Computed values

Crystal, Symmetry, Method, Result, lab value
La3AlTiS7, P63, r2SCAN, density ρ 4.27 g/cm3; E_hull (compound itself excluded from the hull) 0 meV atom⁻¹; cohesive energy 5.53 eV/atom, -
Si2TeS3, P21, r2SCAN+rVV10, density ρ 2.92 g/cm3; E_hull (compound itself excluded from the hull) 30 meV atom⁻¹; cohesive energy 4.12 eV/atom, -
O1 Sn1, #198, r2SCAN+rVV10, density ρ 6.33 g/cm3; E_hull (compound itself excluded from the hull) 153 meV atom⁻¹; cohesive energy 4.47 eV/atom, "O1 Sn1 (P4/nmm): cohesive energy = 837.1 kJ/mol (atomisation enthalpy at 298 K); O1 Sn1 (tP4, P4/nmm): density = 6.45 g/cm³"
Pb1 Sb2 Te4, #166, rev-vdW-DF2, density ρ 6.92 g/cm3; E_hull (compound itself excluded from the hull) -6 meV atom⁻¹, -